Simulation summary

Ba3Cr2O8 in C2
functional: r²SCAN+U+rVV10
magnetic moment: 0.2 Bohr magnetons per atom